DFT results

formula & symmetry & case & functional & remark & result \\
\hline
orthorhombic Al₃GaN₂As₂ & Cmm2 & - & r2SCAN+SOC & - & density of states within about 0.4 eV of the Fermi level 0.140 states/eV per atom \\
triclinic Ba₂AlGa₃O₈ & P1 & - & rev-vdW-DF2 & doubtful: it includes the strain energy of another functional's geometry & formation energy -2.60 eV/atom \\
monoclinic ZnCdSn₃O₈ & Cm & +1% uniaxial strain along [010] & PBEsol & doubtful & mean electronic relative permittivity 4.485; long-wavelength refractive index (mean over directions) 2.118 \\
cubic tungsten(VI) sulfide & Im3̄ & - & HSE06 & - & formation energy -0.24 eV/atom \\
tetragonal AgIn₂PSe₂ & I4̄m2 & - & LDA & - & lowest optical phonon at the zone centre (negative if imaginary) 28.64 cm⁻¹ \\
hexagonal ReOs₇ & P6̄m2 & - & WC & doubtful: it includes the strain energy of another functional's geometry & energy of mixing from Re and Os in the P63/mmc structure -42.26 meV/atom \\
Sr6ZrO8 & Fm-3m & - & DD-RSH-CAM+SOC & - & theoretical band gap 6.93 eV \\
tetragonal Mg₃Cu₂In & P4/mmm & - & PET-OMAD-S (machine-learned potential) & without LO-TO splitting & highest zone-center phonon frequency 266 cm-1 \\